DFT results

| Formula | System | Method | Remark | dNN of Ca [Å] |
|---|---|---|---|---|
| an extra Ca atom in amorphous SiO2 of ordinary density, built by bond switching | charge +1, mean over cells' lowest sites | r2SCAN meta-GGA | this method missed its lab check; the glass is a bond-switching model | 2.28 |
| an extra Ca atom in hydrogenated amorphous silicon carbide (SiC:H) with 42% H | charge 0, mean over cells' lowest sites | r2SCAN meta-GGA | this method missed its lab check; the glass is a bond-switching model | 2.25 |